Calculated properties

HISS run on intermetallic Ta₂W₂Cu (I4/mmm, No. 139) finished: density of states within about 0.2 eV of the Fermi level = 0.417 states/eV per atom
PET-OMAD-S (machine-learned potential) run on Mg4PtAu3Sb4 (P-43m) finished: energy of formation = -0.52 eV/atom
hybrid DFT (HSE06) run on AgLi₂LaP₂ (silver lithium lanthanum phosphide) (P3̄m1, No. 164) finished: calculated band gap = 0.81 eV
DFT (r2SCAN) run on Cr₃Si (chromium silicide) (Fm3̄m, No. 225), [001] axis strained uniaxially by -0.8% (remark: doubtful) finished: density = 6.364 g/cm³, mean distance to the nearest neighbour = 2.499 Å, shortest distance from Si to its first shell of neighbours = 2.499 Å, longest distance from Si to its first shell of neighbours = 2.499 Å, mean transverse strain = 0.208 %; vs observed: unstrained Cr3Si (A15, Pm-3n): density = 6.52 g/cm³ (pycnometric)